DFT results

## Li3W2N4 in R-3m
r2SCAN results
ρ: 8.27 g/cm^3
cohesive energy per atom: 5.10 eV atom⁻¹
Fermi-level density of states: 0.134 per eV per atom

## beta-lithium iron phosphate
r²SCAN+U results
ρ: 3.70 g/cm^3
expt.: LiFePO4 (Pnma): density = 3.5 g/cm³

## MnCoGa2 in I4/mmm
r2SCAN results
ρ: 8.00 g/cm^3
cohesive energy per atom: 3.54 eV atom⁻¹
Fermi-level density of states: 0.26 per eV per atom

## RbNaPb2Se3 in P-1
r²SCAN+rVV10 results
ρ: 5.69 g/cm^3
cohesive energy per atom: 3.23 eV atom⁻¹